First-principles data

## K2MnGeF6 (space group R-3), +1% biaxial strain in the (0001) plane
WC results
largest local spin magnetic moment μ_spin: 4.562 Bohr magnetons